{"compound": "monoclinic Ta7ZrC4", "space_group": "#6", "method": "DFT (r2SCAN)", "average of the 3 shortest interatomic distances from the Zr site [Å]": 2.271}
{"compound": "Fe4Zr5Si3", "space_group": "C2", "method": "DFT-PBEsol", "average of the 3 shortest interatomic distances from the Zr site [Å]": 2.587}